First-principles data

Q: What does r²SCAN ΔSCF give for an In atom (neighbours O at 2.12, 2.12, 2.18, 2.19, 2.22 and 2.23 Å; nearest metal Ga at 3.14 Å; 2.6 Å from the defect) at interstitial H (charge +1; as a hydroxyl; nearest metals Ga at 2.5 Å, In at 2.6 Å, In at 2.8 Å, In at 2.8 Å and In at 3.1 Å) in amorphous mixed oxide of indium, gallium and zinc in the atomic proportions 2:3:1 (remark: not checked against measurements; a learned potential made the glass; without the cell's charged background, about 0.2 eV higher per unit of positive charge)?
A: The core-level In 3d binding-energy shift (relative to its element's mean in the defect-free film) is 0.12 eV.

Q: What does LAK ΔSCF on r²SCAN geometries give for an In atom (with a share of the trapped electrons; neighbours O at 2.07, 2.10, 2.11 and 2.54 Å; nearest metal Ga at 2.67 Å; 1.87 Å from the defect) at an O vacancy holding one H (charge -1; as H on metal; the missing O was bonded to 3 In and 1 Ga; nearest metals Ga at 1.7 Å, In at 1.9 Å, In at 2.4 Å, In at 2.5 Å and In at 3.6 Å) in amorphous In-Ga oxide (In:Ga = 3:1) (remark: not checked against measurements; a learned potential made the glass; it may ionize in a larger cell; metals trap two of the electrons, and in HSE06 such forms are almost never as stable as charge +1; without the cell's charged background, about 0.2 eV higher per unit of positive charge)?
A: The core-level In 3d binding-energy shift (relative to its element's mean in the defect-free film) is -0.47 eV.

Q: What does HSE06 ΔSCF on r²SCAN geometries give for an In atom (with a share of the trapped electrons; neighbours O at 2.16, 2.18, 2.21, 2.32 and 2.43 Å; nearest metal In at 2.83 Å; 2.75 Å from the defect) at interstitial H (charge -1; as a hydroxyl; nearest metals In at 2.5 Å, In at 2.6 Å, In at 2.8 Å, In at 2.8 Å and In at 3.0 Å) in amorphous In2O3 (remark: not checked against measurements; a learned potential made the glass; it may ionize in a larger cell; metals trap two of the electrons, and in HSE06 such forms are almost never as stable as charge +1; includes a lasting rearrangement of the glass; without the cell's charged background, about 0.2 eV higher per unit of positive charge)?
A: The core-level In 3d binding-energy shift (relative to its element's mean in the defect-free film) is -0.13 eV.

Q: What does PBEsol ΔSCF on HSE06 geometries give for an In atom (bonded to 4 O at 2.03 to 2.22 Å; 2.9 Å from the defect's centre; 5.7 Å into the amorphous InGaZnO4 from the other interface) at an O vacancy with added Cl (charge +1; 6.4 Å into the amorphous InGaZnO4 from the interface) in a stack of a-SiO₂/a-InGaZnO₄ stack (model 2) (remark: atoms' shifts narrowly missed their lab check; one small model of the interface; includes a wider rearrangement of the stack)?
A: The core-level In 3d binding-energy shift (relative to the mean line inside the amorphous InGaZnO4 without the defect) is 0.24 eV, the initial-state part of the In 3d shift (relative to the mean line inside the amorphous InGaZnO4 without the defect) is 0.28 eV and the final-state (screening) part of the In 3d shift (relative to the mean line inside the amorphous InGaZnO4 without the defect) is -0.04 eV.

Q: What does r²SCAN ΔSCF give for an In atom (with a share of the trapped electrons; neighbours O at 2.06, 2.14, 2.21 and 2.24 Å; nearest metal Zn at 2.73 Å; 5.04 Å from the defect) at interstitial H (charge -1; as a hydroxyl; nearest metals Zn at 2.3 Å, Zn at 2.4 Å, Zn at 2.7 Å, In at 2.7 Å and In at 3.0 Å) in amorphous indium-zinc oxide (2:1 In:Zn) (remark: not checked against measurements; a learned potential made the glass; it may ionize in a larger cell; metals trap two of the electrons, and in HSE06 such forms are almost never as stable as charge +1; without the cell's charged background, about 0.2 eV higher per unit of positive charge)?
A: The core-level In 3d binding-energy shift (relative to its element's mean in the defect-free film) is -0.99 eV.

Q: What does HSE06 ΔSCF on r²SCAN geometries give for an In atom (neighbours O at 2.12, 2.15, 2.17, 2.19, 2.29 and 2.31 Å; nearest metal Ga at 3.15 Å) in amorphous indium-gallium oxide (1:2 In:Ga) (no defects, quench #3) (remark: not checked against measurements; a learned potential made the glass)?
A: The core-level In 3d binding-energy shift (relative to its element's mean in the defect-free film) is 0.18 eV.

Task: estimate the HSE06 ΔSCF on r²SCAN geometries result for an In atom (neighbours O at 2.08, 2.10, 2.12, 2.16 and 2.17 Å; nearest metal Ga at 3.26 Å; 1.92 Å from the defect) at an O vacancy (charge +2; the missing O was bonded to 1 In and 2 Ga; nearest metals Ga at 1.8 Å, In at 1.9 Å, Ga at 2.9 Å, Ga at 3.2 Å and In at 3.7 Å) in amorphous indium-gallium oxide (1:1 In:Ga) (remark: not checked against measurements; a learned potential made the glass; without the cell's charged background, about 0.2 eV higher per unit of positive charge).
Answer: core-level In 3d binding-energy shift (relative to its element's mean in the defect-free film) 0.14 eV

Q: What does LAK ΔSCF on r²SCAN geometries give for an In atom (with a share of the trapped electrons; neighbours O at 2.12, 2.17, 2.29 and 2.48 Å; nearest metal Ga at 2.58 Å; 2.09 Å from the defect) at an O vacancy holding one H (charge -1; as H on metal; the missing O was bonded to 1 In and 2 Ga; nearest metals Ga at 1.8 Å, In at 2.1 Å, Ga at 2.1 Å, Ga at 3.4 Å and Ga at 3.6 Å) in amorphous indium-gallium oxide (1:5 In:Ga) (remark: not checked against measurements; a learned potential made the glass; metals trap two of the electrons, and in HSE06 such forms are almost never as stable as charge +1; without the cell's charged background, about 0.2 eV higher per unit of positive charge)?
A: The core-level In 3d binding-energy shift (relative to its element's mean in the defect-free film) is -0.97 eV.